An O atom (neighbours Ga at 1.87 Å (which has 4 O), In at 2.07 Å (5 O), In at 2.24 Å (6 O); 1.81 Å from the defect) at an O vacancy (charge +2; the missing O was bonded to 2 In and 1 Ga; nearest metals Ga at 2.1 Å, In at 2.3 Å, In at 3.2 Å, In at 3.2 Å and Zn at 4.0 Å) in low-density non-crystalline InGaZnO$_4$ (mass density 4.75 g/cm³) (1 eV broadening, energy scale calibrated to ZnO's measured peak) was studied in LAK with a full core hole on r²SCAN geometries (remark: such values missed their lab check; a learned potential made the glass; includes a lasting rearrangement of the glass), where its leading-edge position of the O K-edge XAS at σ$_{abs}$ = 0.25 Mb equals 531.37 eV, its O K-edge XAS intensity-weighted average energy (IWAE, 528–548 eV) equals 538.36 eV, its O K-edge XAS peak position (1st of 4 peaks) equals 532.9 eV, its O K-edge NEXAFS peak energy (2nd peak out of 4) equals 535.2 eV, its oxygen K-edge NEXAFS peak position (3rd peak out of 4) equals 537.9 eV and its oxygen K-edge absorption peak energy (4th of 4 peaks) equals 546.4 eV.
An O atom (of a hydroxyl; neighbours Ga at 2.08 Å (which has 5 O), Ga at 2.10 Å (5 O), Ga at 2.14 Å (5 O); H at 0.970 Å; 0.97 Å from the defect) at interstitial H (charge +1; as a hydroxyl; nearest metals Ga at 2.5 Å, Ga at 2.5 Å, Zn at 2.5 Å, Zn at 2.5 Å and Ga at 2.6 Å) in amorphous Ga-Zn oxide (Ga:Zn = 5:1) (1 eV broadening, energy scale calibrated to ZnO's measured peak) was studied in r²SCAN with half a core hole (remark: such values missed their lab check; a learned potential made the glass; includes a lasting rearrangement of the glass), where its leading-edge position of the O K-edge XAS at σ$_{abs}$ = 0.25 Mb equals 534.46 eV, its O K-edge XAS intensity-weighted average energy (IWAE, 528–548 eV) equals 540.41 eV, its O K-edge XAS peak position (1st of 3 peaks) equals 536.9 eV, its O K-edge NEXAFS peak energy (2nd peak out of 3) equals 540.9 eV and its oxygen K-edge NEXAFS peak position (3rd peak out of 3) equals 546.1 eV.